1. trigonal Mg3Y3IrZn2 (P31m, trigonal), Zn(Y)[0] center, 27-atom cell: HSE N(E) within ~0.4 eV of EF 0.667 states/eV per atom
2. SiAs, V(Si)[0] center (site 3 of 3) in a sheet, 36-atom cell: GGA-PBEsol electron affinity 4.75 eV
3. hexagonal ZrNi2Si (10-10) surface (P6_3/mmc, hexagonal), 6.8 Å film: GGA-PBEsol electron work function 3.83 eV
4. Pd2InGa (P4/mmm), (110) surface, 10.9 Å film: GGA-PBEsol surface formation energy 0.98 J/m^2
5. Ca2AlTaO6 (P21/c), N substituting for O (site 1 of 3), 1 in 24: r²SCAN+D3(BJ) net spin magnetisation per cell 1 μB, largest atomic spin magnetic moment 0.631 μB
6. TlSe-type InGaTe2 (100) surface, 4.1 Å film: LDA IP 5.22 eV
7. orthorhombic Sr2Pd (001) surface (Pnma, orthorhombic), 4.8 Å film: r²SCAN calculated electronic band gap 0.00 eV
8. CsGeSbBr6 (P312), (11-20) surface, 10.8 Å film: r²SCAN electron affinity 3.79 eV
9. trigonal SnZrNb2S8 (P3m1, trigonal), Pb(Sn) center, 1 in 4: r²SCAN+D3(BJ) a-axis lattice constant 3.534 Å, unit cell dimension c 23.49 Å, mean dopant–neighbour distance over the 6 closest atoms 2.612 Å, relative change in mean atomic volume 0.515 %
10. orthorhombic BaAl2Se2Te2 (Cccm, orthorhombic): mBEEF electron effective mass m* 0.50 m_e
11. tetragonal Y5RuAg4 (101) surface (P4/mmm, tetragonal), 10.3 Å film: r²SCAN N(E) within ~0.2 eV of EF 0.696 states/eV per atom
12. orthorhombic RhPd5 (010) surface (Cmmm, orthorhombic), 11.6 Å film: PET-OMAD-S (machine-learned potential) surface formation energy 1.72 J/m^2